Q: What does r2SCAN+rVV10 give for a 5-atom Nb cluster on hydroxylated monoclinic HfO2(-111), with 2.3 terminal OH and 2.3 bridging OH per nm² (lowest flat-lying form) (remark: the flat form isn't level)?
A: The minimum intra-cluster Nb-Nb bond length is 2.25 Å, the shortest interatomic distance to O in the surface is 2.17 Å, the Q_Bader of the cluster is 1.08 e, the net Hirshfeld spin moment of the cluster is 1.1 μB and the cluster–support adhesion energy, E_adh (gas-phase cluster fixed in the adsorbed geometry as reference, positive for binding) is 7.25 eV.

Task: estimate the binary-encounter-Bethe (BEB) theory on G0W0 levels//ωB97X-D3(BJ) result for gaseous GaI (name: gallium monoiodide) (remark: not checked against measurements).
Answer: total ionization cross section at an incident electron energy of 70 eV 9.32 Å², total ionization cross section at an incident electron energy of 100 eV 8.54 Å², total ionization cross section at an incident electron energy of 200 eV 6.39 Å², total ionization cross section at an incident electron energy of 500 eV 3.75 Å² and total ionization cross section at an incident electron energy of 1000 eV 2.32 Å²